WMnP2 (space group P63/mmc) was studied in r²SCAN, where its density equals 8.94 g/cm³, its energy above competing phases equals -22 meV/atom, its cohesive energy equals 5.01 eV/atom and its states at Fermi level equals 0.43 per eV per atom. Ca8Cr7AsF40 (space group P-1) was studied in r2SCAN+U, where its density equals 3.14 g/cm³ and its energy above competing phases equals 34 meV/atom.